First-principles data

Cr₄La₃O₁₂Sm (Pm) / r2SCAN+U, with HSE06's ε∞ / maximum thickness-mode coupling k_t² for longitudinal bulk acoustic waves 0.1 % / highest longitudinal piezoelectric g constant 5.9 mV m/N / maximum energy harvesting figure of merit e31,f²/ε 0.1 GPa / highest piezoelectric coupling k² for thickness-shear vibration 0.1 %
Li₂O₆TeZr (R3) / DFT-r2SCAN / maximum thickness-mode coupling k_t² for longitudinal bulk acoustic waves 0.5 % / maximum longitudinal piezoelectric strain coefficient 2.1 pC/N / maximum longitudinal piezoelectric stress coefficient 0.45 C/m² / max. clamped-film piezoelectric constant e31,f 0.85 C/m² / highest longitudinal piezoelectric g constant 13.4 mV m/N / maximum energy harvesting figure of merit e31,f²/ε 3.5 GPa
CdMgSe₂ (P-4m2) / r2SCAN+rVV10 / maximum thickness-mode coupling k_t² for longitudinal bulk acoustic waves 1.2 % / maximum longitudinal piezoelectric strain coefficient 5.8 pC/N / maximum longitudinal piezoelectric stress coefficient 0.27 C/m² / max. clamped-film piezoelectric constant e31,f 0.26 C/m² / highest longitudinal piezoelectric g constant 79.8 mV m/N / maximum energy harvesting figure of merit e31,f²/ε 1.0 GPa
lithium calcium silicate (I-42m) / DFT-r2SCAN / maximum thickness-mode coupling k_t² for longitudinal bulk acoustic waves 4.9 % / maximum longitudinal piezoelectric strain coefficient 7.3 pC/N / maximum longitudinal piezoelectric stress coefficient 0.89 C/m² / max. clamped-film piezoelectric constant e31,f 1.42 C/m² / highest longitudinal piezoelectric g constant 79.6 mV m/N / maximum energy harvesting figure of merit e31,f²/ε 18.9 GPa
CoO₆Y₃ (Cmc2₁) / r2SCAN, with HSE06's ε∞ / maximum thickness-mode coupling k_t² for longitudinal bulk acoustic waves 0.2 % / highest longitudinal piezoelectric g constant 21.9 mV m/N / maximum energy harvesting figure of merit e31,f²/ε 1.7 GPa / highest piezoelectric coupling k² for thickness-shear vibration 1.9 %
zinc-blende magnesium oxide / DFT-r2SCAN / maximum thickness-mode coupling k_t² for longitudinal bulk acoustic waves 6.3 % / maximum longitudinal piezoelectric strain coefficient 5.1 pC/N / maximum longitudinal piezoelectric stress coefficient 0.90 C/m² / max. clamped-film piezoelectric constant e31,f 0.78 C/m² / highest longitudinal piezoelectric g constant 90.9 mV m/N / maximum energy harvesting figure of merit e31,f²/ε 12.1 GPa
AlBa₂F₁₁V₂ (P3₂) / r2SCAN+U, with HSE06's ε∞ / maximum thickness-mode coupling k_t² for longitudinal bulk acoustic waves 7.7 % / highest longitudinal piezoelectric g constant 205.8 mV m/N / maximum energy harvesting figure of merit e31,f²/ε 3.4 GPa / highest piezoelectric coupling k² for thickness-shear vibration 9.3 %
BaCoF₆K (F-43m) / r2SCAN+U / maximum thickness-mode coupling k_t² for longitudinal bulk acoustic waves 0.0 % / maximum longitudinal piezoelectric strain coefficient 0.7 pC/N / maximum longitudinal piezoelectric stress coefficient 0.03 C/m² / max. clamped-film piezoelectric constant e31,f 0.03 C/m² / highest longitudinal piezoelectric g constant 10.4 mV m/N / maximum energy harvesting figure of merit e31,f²/ε 0.0 GPa
AlNd₃O₆ (Cmc2₁) / DFT-r2SCAN / maximum thickness-mode coupling k_t² for longitudinal bulk acoustic waves 0.1 % / maximum longitudinal piezoelectric strain coefficient 2.5 pC/N / maximum longitudinal piezoelectric stress coefficient 0.18 C/m² / max. clamped-film piezoelectric constant e31,f 0.40 C/m² / highest longitudinal piezoelectric g constant 19.1 mV m/N / maximum energy harvesting figure of merit e31,f²/ε 1.2 GPa
O₆V₂Zr (Cm) / r2SCAN+U, with HSE06's ε∞ / maximum thickness-mode coupling k_t² for longitudinal bulk acoustic waves 5.0 % / highest longitudinal piezoelectric g constant 41.8 mV m/N / maximum energy harvesting figure of merit e31,f²/ε 10.6 GPa / highest piezoelectric coupling k² for thickness-shear vibration 12.5 %
La10Bi8O27 (P1) / DFT-r2SCAN / maximum thickness-mode coupling k_t² for longitudinal bulk acoustic waves 1.4 % / maximum longitudinal piezoelectric strain coefficient 4.5 pC/N / maximum longitudinal piezoelectric stress coefficient 0.44 C/m² / max. clamped-film piezoelectric constant e31,f 0.15 C/m² / highest longitudinal piezoelectric g constant 31.9 mV m/N / maximum energy harvesting figure of merit e31,f²/ε 0.2 GPa
lithium zinc germanate (Pc) / DFT-r2SCAN / maximum thickness-mode coupling k_t² for longitudinal bulk acoustic waves 7.9 % / maximum longitudinal piezoelectric strain coefficient 8.6 pC/N / maximum longitudinal piezoelectric stress coefficient 0.92 C/m² / max. clamped-film piezoelectric constant e31,f 0.75 C/m² / highest longitudinal piezoelectric g constant 116.6 mV m/N / maximum energy harvesting figure of merit e31,f²/ε 8.2 GPa
zinc-blende CdS (F-43m) / DFT-r2SCAN / maximum thickness-mode coupling k_t² for longitudinal bulk acoustic waves 1.5 % / maximum longitudinal piezoelectric strain coefficient 6.6 pC/N / maximum longitudinal piezoelectric stress coefficient 0.34 C/m² / max. clamped-film piezoelectric constant e31,f 0.33 C/m² / highest longitudinal piezoelectric g constant 78.8 mV m/N / maximum energy harvesting figure of merit e31,f²/ε 1.3 GPa
H₃LiNi₂O₁₄P₄ (Cc) / r2SCAN+U, with HSE06's ε∞ / maximum thickness-mode coupling k_t² for longitudinal bulk acoustic waves 5.1 % / highest longitudinal piezoelectric g constant 87.2 mV m/N / maximum energy harvesting figure of merit e31,f²/ε 0.8 GPa / highest piezoelectric coupling k² for thickness-shear vibration 1.4 %
AlIn₂N₃ (Cmc2₁) / DFT-r2SCAN / maximum thickness-mode coupling k_t² for longitudinal bulk acoustic waves 6.0 % / maximum longitudinal piezoelectric strain coefficient 7.35 pC/N / maximum longitudinal piezoelectric stress coefficient 1.38 C/m² / max. clamped-film piezoelectric constant e31,f 1.08 C/m² / highest longitudinal piezoelectric g constant 60.7 mV m/N / maximum energy harvesting figure of merit e31,f²/ε 10.2 GPa
Bi₂S₂Te (R3m) / r2SCAN+rVV10 / maximum thickness-mode coupling k_t² for longitudinal bulk acoustic waves 7.3 % / maximum longitudinal piezoelectric strain coefficient 23.3 pC/N / maximum longitudinal piezoelectric stress coefficient 0.76 C/m² / max. clamped-film piezoelectric constant e31,f 0.82 C/m² / highest longitudinal piezoelectric g constant 126.7 mV m/N / maximum energy harvesting figure of merit e31,f²/ε 0.9 GPa
MgZnS2 (P-4m2) / r2SCAN+rVV10 / maximum thickness-mode coupling k_t² for longitudinal bulk acoustic waves 1.2 % / maximum longitudinal piezoelectric strain coefficient 4.1 pC/N / maximum longitudinal piezoelectric stress coefficient 0.30 C/m² / max. clamped-film piezoelectric constant e31,f 0.29 C/m² / highest longitudinal piezoelectric g constant 61.7 mV m/N / maximum energy harvesting figure of merit e31,f²/ε 1.3 GPa
FeLi₄O₇Si₂ (Cc) / r2SCAN+U, with HSE06's ε∞ / maximum thickness-mode coupling k_t² for longitudinal bulk acoustic waves 12.6 % / highest longitudinal piezoelectric g constant 154.8 mV m/N / maximum energy harvesting figure of merit e31,f²/ε 14.2 GPa / highest piezoelectric coupling k² for thickness-shear vibration 16.0 %
CdBeS2 (Pna21) / DFT-r2SCAN / maximum thickness-mode coupling k_t² for longitudinal bulk acoustic waves 0.5 % / maximum longitudinal piezoelectric strain coefficient 2.9 pC/N / maximum longitudinal piezoelectric stress coefficient 0.25 C/m² / max. clamped-film piezoelectric constant e31,f 0.30 C/m² / highest longitudinal piezoelectric g constant 35.5 mV m/N / maximum energy harvesting figure of merit e31,f²/ε 1.1 GPa
B₃₆CSi₉Sr₃ (R3m) / DFT-r2SCAN / maximum thickness-mode coupling k_t² for longitudinal bulk acoustic waves 0.0 % / maximum longitudinal piezoelectric strain coefficient 0.1 pC/N / maximum longitudinal piezoelectric stress coefficient 0.02 C/m² / max. clamped-film piezoelectric constant e31,f 0.01 C/m² / highest longitudinal piezoelectric g constant 0.6 mV m/N / maximum energy harvesting figure of merit e31,f²/ε 0.0 GPa
AlGe₃S₂₁Y₉ (R3) / DFT-r2SCAN / maximum thickness-mode coupling k_t² for longitudinal bulk acoustic waves 21.1 % / maximum longitudinal piezoelectric strain coefficient 55.1 pC/N / maximum longitudinal piezoelectric stress coefficient 1.68 C/m² / max. clamped-film piezoelectric constant e31,f 1.58 C/m² / highest longitudinal piezoelectric g constant 219.6 mV m/N / maximum energy harvesting figure of merit e31,f²/ε 13.3 GPa
BaSb2B2O7 (R32) / DFT-r2SCAN / maximum thickness-mode coupling k_t² for longitudinal bulk acoustic waves 0.0 % / maximum longitudinal piezoelectric strain coefficient 1.2 pC/N / maximum longitudinal piezoelectric stress coefficient 0.07 C/m² / max. clamped-film piezoelectric constant e31,f 0.31 C/m² / highest longitudinal piezoelectric g constant 9.7 mV m/N / maximum energy harvesting figure of merit e31,f²/ε 0.8 GPa